Calculated properties

Y3ScTe6 (space group R-3) / r2SCAN+rVV10 / effective hole mass parallel to the ab plane 0.66 m₀ / effective mass of holes in the c direction 0.70 m₀